Calculated properties

r²SCAN+rVV10 run on InICl2 (C2/m) finished: occupied Cl 3p band centre relative to the VBM = -2.23 eV